Computed values

| formula | case | functional | remark | N_broken (back bonds, per cell) |
|---|---|---|---|---|
| AlN(10-10), with one F on each top Al and one H on each top N, after replacing 2.2 N per nm² by 3 F each | 0.93 nm² cell | r2SCAN+rVV10 | a rebuilt layer, which a real surface needn't reach | 1 |
| F/Al(111) with 1.2 F atoms nm⁻² adsorbed on the originally clean surface | 0.83 nm² supercell | r2SCAN+rVV10 | - | 0.0 |
| Cl/Cu(110) with 11.2 Cl atoms nm⁻² adsorbed on the originally clean surface | 0.72 nm² supercell | r2SCAN+rVV10 | a rebuilt layer, which a real surface needn't reach | 10 |
| initially bare Si0.5Ge0.5(100), with buckled dimers (p(2×2)), after adsorbing 1.6 HF per nm² | 1.23 nm² supercell | r2SCAN+rVV10 | one random arrangement of the alloy | 0.0 |
| hydroxylated α-Al2O3(0001) with 15.3 bridging OH/nm², after adsorption of 4.4 HCl/nm² | 1.37 nm² supercell | r2SCAN+rVV10 | - | 0.0 |
| Si(100)(2×1)-H (one H atop each dimer atom) with 5.1 Br per nm² substituted for H | 1.18 nm² supercell | r2SCAN+rVV10 | - | 0.0 |
| (101) surface of anatase TiO2, initially clean, following adsorption of 7.8 HF nm⁻² | 1.16 nm² supercell | r2SCAN+rVV10 | a rebuilt layer, which a real surface needn't reach | 6 |
| originally adsorbate-free bixbyite In2O3(111) following oxygen-to-fluorine exchange (1.7 O removed per nm², 2 F added per O removed) | 1.78 nm² supercell | r2SCAN+rVV10 | - | 0.0 |